Calculated properties

rhombohedral GaAl4As5 [R3m, #160] | PBE+D3(BJ) | directionally averaged hole effective mass (harmonic mean) 0.186 mₑ
PbScAlSnO6 [R3] | r2SCAN | directionally averaged hole effective mass (harmonic mean) 1.879 mₑ | ΔE_mix vs. R3 PbAl2SnO6 and R3 PbSc2SnO6 -11.69 meV per atom